Within CCSD(T)//ωB97X-D3(BJ), the gas-phase dissociation BMe2(OH) → BMe(OH) + CH3 (remark: not checked against measurements) is found to have a D_0 of 4.38 eV.

Within r²SCAN+rVV10, an Al atom (bonded to H and 2 C, and to O of the surface) of intact adsorbed AlHMe2 on Si(100)-(2×1), with one OH and one H on each dimer, and every OH on the same side of the row (coverage 0.85 per nm²) is found to have an Al–H bond length of 1.64 Å, an Al-C bond length (min) of 1.96 Å, a max. Al-C bond distance of 1.97 Å, an Al–O bond length to the surface of 1.93 Å and a perpendicular height above the outermost heavy atom of the adsorbate-free substrate of 1.4 Å.